Computed values

Compound	Space group	Case	Method	Remark	Result
C22H24S2	P-1	at 3 GPa	DFT-LDA	doubtful	reciprocal of the direction-averaged inverse hole effective mass 1.943 m_e
Ba₃Sc₂Bi₄	C2/m	-	r²SCAN	-	m_e* 1.22 m_e
HAlSeO₅	C2/c	in the HAlSO₅ lattice	HSE	-	calculated energy gap 5.60 eV
ordered KTa₀.₅Nb₀.₅O₃	Cm	+2% [001] uniaxial strain	GGA-PBEsol	doubtful	reciprocal of the direction-averaged inverse hole effective mass 1.541 m_e